DFT results

methylated a-SiO2 representing SiOCH, with surface densities of 2.8 nm⁻² for Si-CH3 and 1.4 nm⁻² for OH, reaction O-H* + SiPh(OMe)3 → O-SiPh(OMe)2* + MeOH (SiPh(OMe)3 = trimethoxy(phenyl)silane), cell footprint 1.45 nm², gas pressure set to 10 Pa | transition-state theory on HSE06-D3(BJ)//r2SCAN+rVV10 (remark: not checked against measurements; one patch of a glass that a learned potential made; the slab may have a lower form) | Arrhenius activation energy for product desorption into the gas phase at 250 °C 0.32 eV | log10[k_des(product) (s⁻¹)] at 250 °C 12.3